DFT results

We ran HSE06-D3(BJ)//r2SCAN+rVV10 on the reaction Si-H* + SiH3(NSi2H6) → Si-SiH3* + disilazane (ligand exchange on a hydrogen-ended surface) on Si(100)-(2×1), with one H on each dimer atom (1.18 nm² cell) (remark: not checked against measurements) and found that its ΔE_ads of the pre-reaction complex (negative when bound) is -0.64 eV, its energy of the separated products relative to the separated reactants is 0.06 eV, its energy change on going from infinitely separated reactants to surface-bound products, before any desorb is -0.34 eV and its energy required to desorb the gaseous product is 0.40 eV.
When the ligand transfer F* + Si(CH3)4 → CH3* + SiF(CH3)3, which hands CH3 to a top Si atom (originally bonded to 3 O and 1 F) on F-covered amorphous SiO2 (4.1 F atoms/nm²) (A = 1.45 nm² per surface cell) is calculated with RPBE//r2SCAN+rVV10 (remark: not checked against measurements; one patch of a glass that a learned potential made), the ΔE_ads before reaction (negative if bound) is 0.47 eV, the net reaction energy including product desorption, relative to the separated reactants is -0.23 eV, the E(adsorbed products) − E(separated reactants) is 1.40 eV and the energy change on desorption of the gaseous product is -1.63 eV.